According to ωB97X-D3(BJ), the gas-phase insertion reaction of SiF2 with VOCl3 giving VO(SiClF2)Cl2 (remark: a species has a lower, rearranged form) has a Hirshfeld charge on the V in the product of 0.39 e and a Hirshfeld charge on the Si in the product of 0.41 e.